formula; symmetry; system; functional; computed electronic band gap [eV]
orthorhombic Sc₂Hf₆AsP₃; Amm2; in the Sc₂Ti₆AsP₃ lattice; TM; 0.00
2H delafossite copper aluminum dioxide; -; -; GGA-PBEsol; 1.96
rhombohedral HfTi₃C₃Si; R3m; -; GGA-PBEsol; 0.00
Al7P6Sb; Cm; -; evGW0@r2SCAN; 1.49
monoclinic Ta₂Nb₂CN₃; Cm; -; LDA (VWN); 0.00
hexagonal NiCu₁₅; P6̄m2; -; HSE12s; 0.00
orthorhombic IrNiAg₂Al₆; Amm2; -; HISS; 0.00
orthorhombic SeOH₂; Pca2₁; -; Hartree-Fock; 10.05